RPBE gives H at the Σ11 (113)[1-10] symmetric tilt grain boundary in fcc Al (one solute atom per 0.93 nm²) (remark: the same calculation in r2SCAN missed its lab check) a solute trapping energy at the most stable trap site relative to an interstitial site in bulk Al, negative if trapped of -0.17 eV.